Computed values

Q: What does rev-vdW-DF2 give for Sc2Hf5ZrN8 (I4/mmm)?
A: The mean density of states in a window of roughly ±0.4 eV centred on EF is 0.288 states/eV per atom.

Q: What does optB88-vdW give for a neutral Pt vacancy (site 2 of 4) in Hf2Pt9Ga (P4/mmm) (24-atom cell)?
A: The mean density of states in a window of roughly ±0.4 eV centred on EF is 0.383 states/eV per atom.